At the HSE06 hybrid DFT level, GeTe3I2 (R-3m, no. 166) shows a calculated energy gap of 1.1 eV. According to r2SCAN meta-GGA, VNbO5 (P4, no. 75) has a magnetic moment per atom of 0.0 μB per atom. Experiment gives SrTa2O6 (orthorhombic, Pnma) a band gap of 4.4 eV. At the HSE06 hybrid DFT level, strontium metatantalate (P-31m, no. 162) shows a calculated min. direct gap of 6.06 eV and a calculated band-gap energy (incl. SOC) of 6.01 eV. According to r2SCAN meta-GGA, TlPbSCl (Cmc21) has a static k value of 40.